Calculated properties

formula, system, method, remark, result
clean (100) surface of TiN, "bis(acetylacetonato)dicarbonylruthenium adsorbed on a full inhibitor layer of bis(dimethylamino)dimethylsilane (bound by SiMe2(NMe2)2 → SiC4H12N* + C2H6N*; 1.1 per nm²), less one molecule per cell,, 1.78 nm² slab cell, gas phase at 10 Pa", transition-state theory on rev-vdW-DF2//r2SCAN+rVV10, not checked against measurements; with estimated vibrations, "log10 of the equilibrium fractional coverage by the intact molecule at 250 °C, ignoring reactions 0.0"
bare W(110) slab, "bis(acetylacetonato)dioxomolybdenum adsorbed on a full inhibitor layer of (dimethylamino)trimethylsilane (bound by SiMe3(NMe2) → SiC5H14N* + ½ H2; 2.0 per nm²), 1.48 nm² slab cell, gas phase at 10 Pa", transition-state theory on r2SCAN+rVV10, "not checked against measurements; the inhibitors move aside, over an unknown barrier; with estimated vibrations", "log10 of the equilibrium fractional coverage by the intact molecule at 250 °C, ignoring reactions 0.0"
bare Cu(111) slab, "reaction Ru(EtCp)2 → Ru(EtCp)* + EtCp* (Ru(EtCp)2 = bis(ethylcyclopentadienyl)ruthenium) at a full inhibitor layer of 1-hexene (bound by BuCHCH2 → C6H11* + ½ H2; 2.7 per nm²), less one molecule per cell,, in-plane cell area 1.48 nm²", optB88-vdW//r2SCAN+rVV10, "not checked against measurements; from a constrained structure, not a true saddle; the inhibitors move aside, over an unknown barrier", transition-state energy relative to the separated reactants 0.66 eV; activation barrier relative to the adsorbed state 2.08 eV
bare RuO2(110), "reaction HfCl4 → HfCl3* + Cl*, 1.18 nm² cell", rev-vdW-DF2//r2SCAN+rVV10, r2SCAN+rVV10 missed its lab check on barriers; its electronic state is in doubt; r2SCAN+rVV10's magnetism here may be an artefact, activation barrier relative to the adsorbed state 0.09 eV; transition-state energy relative to the separated reactants -2.98 eV
"bare cubic TaN(100), distorted", "pentakis(dimethylamido)tantalum adsorbed on a full inhibitor layer of acetic acid (bound by AcOH → C2H3O2* + ½ H2; 5.2 per nm²), 1.54 nm² cell, gas at 10 Pa", transition-state theory on rev-vdW-DF2//r2SCAN+rVV10, not checked against measurements; its electronic state is in doubt; the ideal slab's distortion is peculiar to this cell; with estimated vibrations, "log10 of the equilibrium fractional coverage by the intact molecule at 250 °C, ignoring reactions -12.1"
"(0001) surface of wurtzite CoO bearing 5.7 bridging OH groups per square nanometre, representing cobalt native oxide", "(cyclopentadienyl)tris(dimethylamido)hafnium adsorbed, 1.40 nm² slab cell, gas phase at 10 Pa", transition-state theory on r2SCAN+rVV10, not checked against measurements; includes a rearrangement of the surface, "log10 of the equilibrium fractional coverage by the intact molecule at 250 °C, ignoring reactions -2.3"
bare Mo(110), "reaction C2H5O* → C2H5* + O* at a full inhibitor layer of ethanol (bound by EtOH → C2H5O* + ½ H2; 5.9 per nm²), 1.54 nm² cell", transition-state theory on optB88-vdW//r2SCAN+rVV10, r2SCAN+rVV10 missed its lab check on layers' densities and losses; the reference surface relaxed to a lower form; the top and products are at different molecules of the layer; with estimated vibrations, "forward Arrhenius activation energy at 250 °C 0.76 eV; common logarithm of the forward-reaction rate coefficient in s⁻¹ at 250 °C 6.2; log10 of the forward turnover frequency in s⁻¹ at 250 °C, neglecting the reverse reaction 6.2"
bare Ru(0001) slab, "reaction TiI4 → TiI3* + I* at a full inhibitor layer of aniline (bound by aniline → C6H6N* + ½ H2; 1.9 per nm²), 1.57 nm² slab cell, gas phase at 10 Pa", transition-state theory on optB88-vdW//r2SCAN+rVV10, "not checked against measurements; from a constrained structure, not a true saddle; other bonds change too; the inhibitors move aside, over an unknown barrier; with estimated vibrations", "log10 of the net rate per site in s⁻¹ at 250 °C, ignoring competing reactions 4.0; log10 of the net rate per site in s⁻¹ at 400 °C, ignoring competing reactions 3.9; log10 of the net rate per site in s⁻¹ at 550 °C, ignoring competing reactions 3.9"
amorphous MoO3 with 4.1 OH/nm² (model of the native oxide on Mo), "MoO2Cl2 adsorbed on a full inhibitor layer of acetic acid (bound by AcOH + OH* → C2H3O2* + H2O; 4.1 per nm²), in-plane cell area 1.46 nm²", optB88-vdW//r2SCAN+rVV10, not checked against measurements; a structure isn't fully relaxed; one patch of a glass that a learned potential made; the reference layer relaxed to a lower form, molecular adsorption energy (negative if bound) -0.80 eV
"Si(100)-(2×1), with one H on each dimer atom, carrying the product of Si-H* + Ru(cymene)(chd) → Si-Ru(cymene)(chd·H)*", "reaction Ru(cymene)(chd·H)* + H2 → Ru(chd·H)(H2)* + cymene (with further changes of bonds), 1.18 nm² slab cell, gas phase at 10 Pa", transition-state theory on HSE06-D3(BJ)//r2SCAN+rVV10, not checked against measurements; a lower path may exist; the precursor's own reaction is doubtful; with estimated vibrations, "log10 of the surface reaction rate constant relative to the adsorbed state, k in s⁻¹, T = 250 °C -0.7"
non-crystalline SiO2 with 4.1 surface OH groups per square nanometer, "HfCl4 adsorbed on a full inhibitor layer of (dimethylamino)dimethyl(octyl)silane (bound by SiMe2(nOct)(NMe2) + H* → SiC10H23* + C2H7N; 2.8 per nm²), less one molecule per cell,, in-plane cell area 1.45 nm²", transition-state theory on optB88-vdW//r2SCAN+rVV10, not checked against measurements; one patch of a glass that a learned potential made; the reference layer relaxed to a lower form; the slab has a lower form; with estimated vibrations, Arrhenius activation energy for molecular desorption (250 °C) 0.95 eV; base-10 logarithm of the rate constant for desorption of the intact molecule in s⁻¹ at 150 °C 6.2; base-10 logarithm of the rate constant for desorption of the intact molecule in s⁻¹ at 250 °C 8.4; base-10 logarithm of the rate constant for desorption of the intact molecule in s⁻¹ at 350 °C 9.8
bare Co(0001) slab, "dicarbonyl(cyclopentadienyl)cobalt adsorbed, in-plane cell area 0.84 nm²", r2SCAN+rVV10, -, molecular adsorption energy (negative if bound) -2.72 eV